Relaxed structures from a DFT study of the gas-phase abstraction TaH3Cp2 + Br → TaH2Cp2 + HBr

They can include metastable forms and fragments. Learned potentials proposed many of the starting structures.

The products' complex (1 Br, 10 C, 13 H and 1 Ta atoms, doublet), relaxed in ωB97X-D3(BJ):
25
pbc="F F F"
Ta -0.217 0.124 -0.295
C 0.85 1.417 1.383
H 0.839 1.089 2.422
C 1.82 1.081 0.393
H 2.702 0.464 0.55
C 1.452 1.72 -0.829
H 1.994 1.671 -1.773
C 0.264 2.465 -0.585
H -0.277 3.061 -1.316
C -0.106 2.276 0.771
H -0.981 2.699 1.261
C -1.274 -2.032 -0.168
H -2.289 -2.132 0.213
C -0.909 -1.828 -1.522
H -1.594 -1.748 -2.363
C 0.51 -1.725 -1.589
H 1.098 -1.58 -2.494
C 1.016 -1.881 -0.264
H 2.066 -1.885 0.021
C -0.089 -2.061 0.619
H -0.044 -2.206 1.698
H -1.188 0.688 -1.659
H -1.829 0.397 0.447
H -1.831 0.101 1.81
Br -1.984 -0.177 3.268

The reactants' complex (1 Br, 10 C, 13 H and 1 Ta atoms, doublet), relaxed in ωB97X-D3(BJ):
25
pbc="F F F"
Ta 0.186 -0.272 0.5
C 0.516 1.997 1.224
H 1.507 2.389 1.441
C -0.139 2.027 -0.032
H 0.268 2.438 -0.955
C -1.431 1.437 0.128
H -2.182 1.318 -0.651
C -1.569 1.045 1.483
H -2.446 0.584 1.932
C -0.355 1.364 2.156
H -0.139 1.176 3.206
C 1.024 -2.343 -0.35
H 1.444 -3.082 0.328
C 1.747 -1.306 -1.008
H 2.817 -1.127 -0.932
C 0.825 -0.555 -1.777
H 1.061 0.313 -2.391
C -0.467 -1.143 -1.619
H -1.388 -0.801 -2.089
C -0.339 -2.257 -0.752
H -1.138 -2.929 -0.447
H 0.732 -1.069 1.979
H -0.976 -1.274 1.342
H 1.841 0.012 0.994
Br -1.396 2.059 -3.71
